{"formula": "CdHgSSe", "sg": "R3m", "xc": "DFT-HSE06", "calculated direct band gap [eV]": 0.783}